## Zr4NiSn (space group P4/mcc)
r²SCAN results
net magnetic moment: 0.02 μB per atom

## IrTa(PO4)3 (space group P1)
r²SCAN results
net magnetic moment: 0.06 μB per atom

## orthorhombic OsSe2Cl12 (space group No. 43)
r²SCAN+rVV10 results
net magnetic moment: 0.00 μB per atom

## orthorhombic Li2CuRhF8 (space group No. 65)
r²SCAN+U results
net magnetic moment: 0.00 μB per atom